Computed values

With LDA, we obtain for AsMo₂P₂ [Cm] (remark: doubtful: it includes the strain energy of another functional's geometry) a Mo₂P₃–Mo₂As₃ mixing energy (P6̄m2 endmembers as reference) of 29.00 meV per atom.